Within r2SCAN+rVV10, a polar Pca2_1 HfO₂(001) slab between the (110) faces of two tungsten electrodes shorted together (8 cation planes thick, bcc W strained to fit the film, abrupt single-domain model, polarization counted from cubic fluorite, with 1/2 O added and 1/2 H added for each outermost cation at its top interface, polarized away from the top interface, at the interface that the polarization points toward) (remark: not checked against measurements) is found to have a 2D density of O(film)···W(electrode) close contacts of 8.9 per nm², a minimum O(film)–W(electrode) interatomic distance d_min of 2.02 Å, an average length of interfacial contacts between O atoms of the film and W atoms of the electrode of 2.10 Å, a 2D density of Hf(film)···W(electrode) close contacts of 30.6 per nm², a minimum Hf(film)–W(electrode) interatomic distance d_min of 2.82 Å and an average length of interfacial contacts between Hf atoms of the film and W atoms of the electrode of 3.28 Å.
Within r2SCAN+rVV10, a shorted capacitor of polar (Pca21) Hf0.5Zr0.5O2 (001) between W(110) electrodes (8 cation planes thick, ordered alloy, bcc W strained to fit the film, abrupt single-domain model, polarization counted from cubic fluorite, with Zr in place of all the outermost cations at its top interface, polarized toward the top interface, at the interface that the polarization points away from) (remark: not checked against measurements) is found to have a 2D density of O(film)···W(electrode) close contacts of 18.9 per nm², a minimum O(film)–W(electrode) interatomic distance d_min of 2.06 Å, an average length of interfacial contacts between O atoms of the film and W atoms of the electrode of 2.18 Å, a 2D density of Zr(film)···W(electrode) close contacts of 13.9 per nm², a minimum Zr(film)–W(electrode) interatomic distance d_min of 2.95 Å and an average length of interfacial contacts between Zr atoms of the film and W atoms of the electrode of 3.42 Å.